Computed values

r2SCAN meta-GGA run on trigonal YInGa2O6 in P-3m1, #164 finished: computed lowest direct band-gap energy E_dir = 2.807 eV
PET-OMat-S (machine-learned potential) run on AgFeC2O6 in R-3, -3% uniaxial strain along [0001] (remark: not the ground state; without LO-TO splitting) finished: highest optical phonon frequency at Γ = 1355 1/cm
r2SCAN meta-GGA run on orthorhombic SnGeN2 in Ima2, #46, under biaxial strain of -0.75% in the (001) plane finished: computed lowest direct band-gap energy E_dir = 1.758 eV
GGA-PBEsol run on monoclinic Zr4AgCu in C2/m, #12, (010)-plane biaxial strain: +2.25%, cell clamped out of plane finished: computed energy band gap = 0.0 eV